{"formula": "low-density amorphous InGaZnO4 (5.53 g/cm³)", "case": "metal atom (of those within 4 Å) whose 1s level changes most at interstitial H (charge +1)", "xc": "LAK ΔSCF on r2SCAN geometries", "remark": "not checked against measurements; a learned potential made the glass; some sites aren't minima in HSE06; some sites include a lasting rearrangement of the glass", "Zn 2p binding energy shift scatter (1σ, 13 sites where the selected atom is Zn) [eV]": 0.25}
{"formula": "amorphous In-Zn-O with In:Zn = 2:1", "case": "nearest metal to an H on metal at an O vacancy holding one H (charge +1)", "xc": "HSE06 ΔSCF on r2SCAN geometries", "remark": "not checked against measurements; a learned potential made the glass; some sites include a lasting rearrangement of the glass", "Zn 2p binding energy shift scatter (1σ, 7 sites where the selected atom is Zn) [eV]": 0.27}
{"formula": "amorphous Ga-Zn-O with Ga:Zn = 2:1", "case": "metal with a share of the trapped electrons at interstitial H (charge -1; with two electrons trapped on metals)", "xc": "r2SCAN ΔSCF", "remark": "not checked against measurements; a learned potential made the glass; some sites may ionize in a larger cell; some sites aren't minima in HSE06; most sites include a lasting rearrangement of the glass", "Zn 2p binding energy shift scatter (1σ, 21 sites where the selected atom is Zn) [eV]": 0.31}